Simulation summary

We ran scalar-relativistic CCSD(T) on the F + Mg system (two neutral atoms in free space) (lowest electronic state found, head-on collision, vs. center-of-mass energy) (remark: not checked against measurements) and found that its distance of closest approach r_0 at E = 1000 eV is 0.3153 Å and its distance of closest approach r_0 at E = 3000 eV is 0.1839 Å.